First-principles data

r2SCAN gives interstitial Fe in wurtzite AlN in P63mc (charge +3, 1 unpaired electron) a Fe self-force constant along the softest principal axis of 20.5 eV/Å², an on-site IFC of Fe (intermediate axis) of 28.8 eV/Å² and an on-site force constant of Fe along the stiffest direction of 28.8 eV/Å².